First-principles data

Q: What does r2SCAN ΔSCF on r2SCAN+rVV10 geometries give for a surface Hf atom (bonded to 6 O, and to N of the adsorbate; 0.8 Å below the adsorbate-free surface's top heavy atom; one of 2 alike) beside intact adsorbed Hf(NMe2)4 on bare m-HfO2(-111) surface (adsorbed at a surface density of 0.76 × 10¹⁴ per cm²) (remark: its lab check passed, but had no case like this; less sure for a transition metal in a compound)?
A: The E_B(Hf 4f7/2) − E_B(substrate Hf 4f7/2) is -0.23 eV, the initial-state part of BE(Hf 4f7/2) − BE(substrate Hf 4f7/2) is -0.22 eV and the Hf 4f7/2 XPS shift due to final-state effects, measured from the substrate's own peak is -0.01 eV.

Task: estimate the HSE06 ΔSCF on r2SCAN+rVV10 geometries result for a Hf atom (in C12H34HfN4; bonded to 4 N, and to O of the surface) of reacted Hf(NEtMe)4 (turned into C12H34HfN4 (with H2 from the slab, on O)) on OH-terminated α-cristobalite SiO2(101) bearing 4.9 single Si–OH groups per square nanometer (adsorbed at a surface density of 0.61 × 10¹⁴ per cm²) (remark: not checked against measurements; other products may be lower; less sure for a transition metal in a compound).
Answer: Hf 4f7/2 binding energy shift relative to Hf bonded to 4 N in gas-phase Hf(NEtMe)4 1.79 eV